Simulation summary

Crystal, Space group, System, Theory, Remark, Result
B1 TiC, -, Ir substituting for Ti (Ir_Ti), RPBE, not checked against measurements, "elastic dipole P, with Pij = P δij (positive for expansion of the host) -0.8 eV"
4H polytype of SiC (P6₃mc) with gallium substituted for 2.78% of its silicon atoms (1.3×10²¹ dopants per cm³), -, "periodic array of neutral dopants, site beside 4 C (hexagonal), at the undoped r2SCAN lattice, site symmetry 3m, no spin-orbit coupling", LAK on r2SCAN geometries, "not checked against measurements; another form is close in energy, and other methods may prefer it", impurity scattering potential for holes (rms matrix element times cell volume) at q = 0.79 Å⁻¹ and 0.27 eV from the valence band edge 99 eV Å³
CH2CO adsorbed on the Mo(111) surface, -, -, RPBE//rev-vdW-DF2, the same calculation in rev-vdW-DF2 missed its lab check, "energy of adsorption (negative = exothermic) -1.89 eV; formation energy taking CH4(g), H2O(g) and H2(g) as reference states 2.06 eV"
gas-phase dissociative electron attachment e⁻ + TaF4(OiPr) → TaF3(OiPr) + F⁻, -, -, ωB97M-V//ωB97X-D3(BJ), not checked against measurements, thermodynamic threshold energy at 0 K 2.71 eV
amorphous SiO2 film surface with an areal OH density of 4.1/nm², -, "(ethylcyclopentadienyl)(pyrrolyl)ruthenium adsorbed, 1.45 nm² cell", r2SCAN+rVV10, not checked against measurements; one patch of a glass that a learned potential made; the slab has a lower form, molecular adsorption energy (negative if bound) -1.49 eV
Si(111) with one H bonded to every outermost Si atom, -, "etch step (*Si)3SiF + H2O(g) → (*Si)2SiF(OH) + *SiH (H2O breaking the Si-Si back bond), 1.15 nm² cell", r2SCAN+rVV10, -, product-state length of the new Si-O bond 1.66 Å; product-state length of the new Si-H bond 1.50 Å
gaseous ClO3⁺, -, "singlet, cation of: chlorine trioxide", ωB97X-D3(BJ), -, zero-point energy 0.341 eV
β-Si3N4, P63/m, "interstitial Fe, charge +2, spin 2, about Ci symmetry, nucleus: Si with 4 N at 1.70 to 1.77 Å, 2.83 Å from the atom with the most spin, mean of 2 alike, the higher in isotropic coupling's size of 2 such", HSE06, -, spin density integrated over the atom's Voronoi cell -0.001 electrons; p-projected spin magnetization within the atom's PAW sphere -0.001 electrons
added Cu atom in a-Al3O3N, -, Fermi level at mid-gap, HSE06 on r2SCAN geometries, not checked against measurements; a learned potential made the glass, charge state with the lowest formation energy 1 e
amorphous oxide of In and Ga in the atomic ratio 2:1, -, "Ga atom (bonded to 5 O at 1.86 to 2.03 Å), defect-free, quenched sample 2", HSE06 on r2SCAN geometries, such values missed their lab check; a learned potential made the glass, ⁷¹Ga QCC (C_Q) 19.8 MHz
acetic acid adsorbed on bare monoclinic WO3(001), -, "coverage 0.92 per nm², intact", r2SCAN+rVV10, -, adsorption-induced deformation energy of the surface 0.30 eV; ΔE_def of the adsorbate 0.13 eV; interaction energy of adsorbate and substrate frozen in their adsorbed geometries -1.90 eV; adsorption energy contribution from nonlocal vdW correlation -0.32 eV
t-ZrO2 (space group P42/nmc) co-doped with 6.25% Al and 3.12% Si on cation sites plus 1.56% compensating V_O per O site, -, "stress-free, one quasi-random Zr29Al2SiO63 cell", r2SCAN+rVV10, "the tetragonal cell is distorted, and is tetragonal only on average", effective coordination number (ECN) of Al 4.4; average bond distance of Al to its bonded neighbors 1.834 Å; effective coordination number (ECN) of Zr 6.5; average bond distance of Zr to its bonded neighbors 2.143 Å; effective coordination number (ECN) of Si 4.0; average bond distance of Si to its bonded neighbors 1.663 Å
gas-phase dissociation Ti(SiMe3)Cl3⁻ → TiCl3⁻ + SiMe3, -, -, ωB97M-V//ωB97X-D3(BJ), not checked against measurements, D(0 K) 2.12 eV
CoCl2 (bulk), R-3m, etch reaction CoCl2(s) + 2 C2H6(g) → Co(C2H5)2(g) + 2 HCl(g), rev-vdW-DF2//r2SCAN+rVV10, only r2SCAN+rVV10 has a lab check's verdict; another spin state is close in energy, ΔE_rxn per atom removed (overall reaction) 5.11 eV
"InGaZnO4 (amorphous, quench rate = 3 K/ps)", -, "Zn atom (neighbours O at 1.94, 2.00, 2.01 and 2.16 Å; H at 1.69 Å; nearest metal Zn at 2.90 Å; 1.69 Å from the defect) at interstitial H (charge 0; as H on metal; nearest metals Zn at 1.7 Å, Ga at 2.1 Å, Zn at 2.8 Å, Ga at 3.2 Å and In at 3.4 Å)", LAK on r2SCAN geometries, a learned potential made the glass; the isotropic part lacks core polarization; this form is never the stable one in HSE06, ⁶⁷Zn Fermi contact coupling constant -17.4 MHz; ⁶⁷Zn HFC tensor principal value of least magnitude 4.7 MHz; zinc-67 principal hyperfine parameter A of intermediate magnitude -19.2 MHz; largest-magnitude principal component of the zinc-67 hyperfine interaction -37.9 MHz
the aqueous equilibrium [Co(H2O)6]²⁺ + CH3O3S⁻ ⇌ [Co(CH3O3S)(H2O)5]⁺ + H2O, -, "ligand, in any protonation state: methanesulfonate", r2SCAN-D4/SMD//B3LYP-D4 with 12 explicit outer waters, the same calculation in ωB97M-V/SMD missed its lab check; the method's mean absolute error on like measurements is 1.9 log units, log10 K_assoc at T = 25 °C 3.0
gaseous MnBr⁻, -, "sextet, anion of: manganese monobromide", ωB97X-D3(BJ), -, Hirshfeld charge of the manganese atom -0.46 e; Hirshfeld charge of the bromine atom -0.54 e; net Hirshfeld spin population at the Mn site 4.93; net Hirshfeld spin population at the Br site 0.07
N/Ti-terminated TiN(100) with adsorbed Ti(NH2)Br, -, -, RPBE//rev-vdW-DF2, the same calculation in rev-vdW-DF2 missed its lab check, "formation energy (reference phases: Ti(s), HBr(g), NH3(g), H2(g)) -1.91 eV"
gas-phase ion-pair formation e⁻ + SnMe3(O2CH) → SnMe2(O2CH)⁺ + CH3⁻ + e⁻, -, -, PBE0-D3(BJ)//ωB97X-D3(BJ), not checked against measurements, thermodynamic threshold energy at 0 K 9.11 eV
bilayer of α-In2Se3 (fourfold side up) on α-In2Se3 (fourfold side down) with its upper layer shifted 1/6 of the cell's long diagonal from AbBcA AcBbA stacking, -, "at +1% biaxial strain, sites lettered from the bottom, anions in capitals, AbBcA BaCcB is at 1/3", r2SCAN+rVV10, not checked against measurements, E − E(AbBcA BaCcB) 61.79 meV per unit cell; spacing of the atomic planes bounding the van der Waals gap 3.391 Å; electrostatic potential difference (vacuum above minus vacuum below) 15.6 mV
pair of neutral Sr and Cs atoms in vacuum, -, "lowest electronic state found, relative to the separate atoms", scalar-relativistic LDA, not checked against measurements, pair potential V(r) at r = 0.35 Å 8131.2 eV; pair potential V(r) at r = 0.4 Å 5566.6 eV; pair potential V(r) at r = 0.45 Å 3975.0 eV; pair potential V(r) at r = 0.5 Å 2949.6 eV; pair potential V(r) at r = 0.6 Å 1717.6 eV; pair potential V(r) at r = 0.7 Å 1016.4 eV
decomposition of surface-bound N2H4 to 2 surface-bound NH2 fragments on the Ru(10-15) facet, -, -, rev-vdW-DF2, -, "N–N separation in the transition state of the bond undergoing scission 1.81 Å; ν‡ (magnitude of the imaginary frequency, fixed slab) 488 cm-1; net QTAIM charge on the adsorbate in the transition state -0.05 e; zero-point energy contribution to the forward activation barrier -0.10 eV"
RhAs, Pnma, "r2SCAN structure, axes b < a < c", PBEsol + Boltzmann transport with a constant mean free path, not checked against measurements, "orbital MR (B ⊥ I, Bλ = 100 T nm, three-axis average) 1.7 %; orbital MR (B ⊥ I, Bλ = 1000 T nm, three-axis average) 51 %; orbital Δρ∥/ρ0 averaged over three axes at Bℓ = 100 T·nm 0.89 %; orbital Δρ∥/ρ0 averaged over three axes at Bℓ = 1000 T·nm 20 %"
rhombohedral perovskite LaAlO3, -, "Na hopping between interstitial positions, path: the lowest for long-range travel, charge +1", HSE06, not checked against measurements, diffusion energy barrier 1.19 eV
"second transition state in the aqueous cleavage of the In-O bond of In(OH)2(H2O)-OZn(OH)(H2O)2 (a cluster model of an oxide of In, Ga, Zn or Sn, such as IGZO or ITO) by oxalic acid", -, "3 further explicit waters, etchant at 1 mol/L, a path on which the metal first binds the new group; at this point: In-O forms", ωB97M-V/SMD//B3LYP-D4, -, Wiberg bond order (WBO) of the indium–oxygen bond to the leaving group 0.40; IAO net charge q(In) of the central atom 1.57 e; q_IAO(leaving O) -0.99 e; In-O WBO (bond being formed) 0.05
polar orthorhombic ZrO2, -, "F substituting for O (F_O), on the 4a site with 3 Zr + 1 O neighbours at a mean 2.23 Å, in the growth that favours it most, with chemical potentials relative to the elements of -4.95 eV for F and -5.37 eV for O", r2SCAN with HSE06 band edges + a polaron self-interaction correction, not checked against measurements, "defect formation energy ΔHD,q (q = 0, EF = EV) 0.66 eV"
bare Co(0001), -, "reaction Ru(tmm)(CO)3 → C7H5O3Ru* + H* (by C-H scission; Ru(tmm)(CO)3 = tricarbonyl(trimethylenemethane)ruthenium) at a full inhibitor layer of 3-hexyne (bound by hexyne → C6H9* + ½ H2; 3.4 per nm²), less one molecule per cell,, 1.47 nm² cell", r2SCAN+rVV10, not checked against measurements; the reference layer relaxed to a lower form, energy change of reaction from isolated reactants to adsorbed products -0.45 eV
gas-phase reaction WCl3 → WCl2 + Cl, -, -, a collision-limit estimate on CCSD(T)//PBE0-D3(BJ) with Lindemann falloff, not checked against measurements; a ground state's spin is unsure, "log₁₀ kub (s⁻¹), upper bound at T = 300 °C and p(N2) = 100 Pa -24.4"
Al on Ti's site in a stack of amorphous HfO2 and amorphous SiO2 between TiN(001) electrodes with 1.7 more O per nm², -, "in the electrode's outer plane at interface 1 (with the amorphous HfO2), at a site bonded to 5 N + 1 O, 8.6×10¹³ per cm²", r2SCAN, one site in one model, "Al–O bond length, the shortest bond of the Al atom 1.86 Å; Bader charge of the Al atom 2.55 e"
PdSi, Pnma, Si_Pd–V_Pd defect complex, RPBE + transition-state theory with r2SCAN vibrations, the same calculation in r2SCAN missed its lab check on diffusion in compounds; a lower path may exist, "log10(D_defect,a / cm² s⁻¹) at 300 °C -18.0"
amorphous HfO2 film surface with an areal OH density of 6.7/nm², -, "reaction O-H* + HfCp2Me2 → O-Hf(C5H5)Me2* + CpH (HfCp2Me2 = bis(cyclopentadienyl)dimethylhafnium), 1.19 nm² cell, gas at 10 Pa", transition-state theory on ωB97M-V//r2SCAN+rVV10, r2SCAN+rVV10 missed its lab check on sticking probabilities; one patch of a glass that a learned potential made; with estimated vibrations, "log10(net TOF / s⁻¹) at 150 °C, without competing reactions -4.8; log10(net TOF / s⁻¹) at 250 °C, without competing reactions -3.8; log10(net TOF / s⁻¹) at 350 °C, without competing reactions -3.6; log10(net TOF / s⁻¹) at 450 °C, without competing reactions -3.4"
AlAs, -, "F substituting for As (F_As), neutral, F relaxed off the site, like an interstitial beside a vacancy, 1e20 defects/cm³", PBEsol (partly with r2SCAN force constants) + T-matrix and Boltzmann transport, the same calculation in r2SCAN missed its lab check, average phonon-defect scattering rate at 0.5 THz 0.082 ns⁻¹; average phonon-defect scattering rate at 1 THz 1.7 ns⁻¹; average phonon-defect scattering rate at 1.5 THz 18 ns⁻¹; average phonon-defect scattering rate at 2 THz 66 ns⁻¹; average phonon-defect scattering rate at 3 THz 97 ns⁻¹; average phonon-defect scattering rate at 4 THz 91 ns⁻¹